At the GFN1-xTB (tight binding) level, cubic ordered GaSb₀.₂₅As₀.₇₅ (P-43m) shows a volume of 25.3 Å³ per atom.